Calculations on Mg4Co8Al3Si in Pm-3m with DFT-PBEsol (remark: doubtful) yield a mean density of states in a window of roughly ±0.4 eV centred on E_F of 0.813 states/eV per atom.
Calculations on Ni3Ag5 in Cmmm (no spin) with MS-PBEl (remark: doubtful) yield a mean density of states in a window of roughly ±0.4 eV centred on E_F of 1.238 states/eV per atom.
Calculations on Ti7W5 in Cmmm (+3% biaxial strain in the (001) plane, other dimensions held) with DFT-r2SCAN yield a mean density of states in a window of roughly ±0.4 eV centred on E_F of 1.374 states/eV per atom, an E(ε) − E(0) of 30.10 meV/atom and an average of the two in-plane principal stresses (tension taken as positive) of 9.691 GPa.
With OFR2, we obtain for Mo2C in Pbcn (+1.5% biaxial strain in the (100) plane, other dimensions held) a mean density of states in a window of roughly ±0.4 eV centred on E_F of 0.585 states/eV per atom.
With BEEF-vdW, we obtain for PtSn2TaS8 in P3m1, trigonal (on the lattice of TaSn2PtSe8) a mean density of states in a window of roughly ±0.4 eV centred on E_F of 0.243 states/eV per atom.
Calculations on CdPb3S4 in I4/mmm, tetragonal with MS0 yield a mean density of states in a window of roughly ±0.4 eV centred on E_F of 0.032 states/eV per atom.
With HSE03, we obtain for In12C2P3N in P1, triclinic (+1.2% biaxial strain in the (001) plane) a mean density of states in a window of roughly ±0.4 eV centred on E_F of 0.232 states/eV per atom.
Calculations on Ni2Ge3Si in Aem2 (at 6 GPa) with DFT (LDA) yield a mean density of states in a window of roughly ±0.4 eV centred on E_F of 0.342 states/eV per atom.
Calculations on ordered Hf0.5Ti0.5Nb0.5Ta0.5C2 in P-1, triclinic (-2.4% biaxial strain in the (100) plane) with r2SCAN+SOC yield a mean density of states in a window of roughly ±0.4 eV centred on E_F of 0.268 states/eV per atom.
With AM05, we obtain for Ta2Hf3SbN6 in P3m1, trigonal a mean density of states in a window of roughly ±0.4 eV centred on E_F of 0.191 states/eV per atom.
With DFT-HSE06, we obtain for FeCoMn4 in P21/m (on the lattice of FeCoNi4) a mean density of states in a window of roughly ±0.4 eV centred on E_F of 0.293 states/eV per atom, a DOS spin polarization near E_F of -27.71 % and a largest local magnetic moment (spin contribution) of 3.663 μ_B.
Calculations on Mo3ZrS2Te6 in P3m1, trigonal with MS-PBEl yield a mean density of states in a window of roughly ±0.4 eV centred on E_F of 0.361 states/eV per atom.